Computed values

m-zirconium(IV) oxide, Tc dopant on a Zr site, charge 0, spin 3/2, about C1 symmetry, nucleus: Tc with 6 O at 1.94 to 2.16 Å, part of the defect and with the most spin by r2SCAN on HSE06 geometries (remark: not checked against measurements) → quadrupole coupling eQVzz/h of ⁹⁹Tc -11.6 MHz